At the r2SCAN level, BaPdSn$_{2}$ (space group R-3m, no. 166) shows a mean imaginary part of the interband dielectric function from 800 to 2500 nm of 14.

At the r2SCAN level, LaNd$_{5}$N$_{6}$ (space group C2/m, no. 12) (remark: 4f levels left out) shows a calculated minimum direct energy gap of 0.24 eV.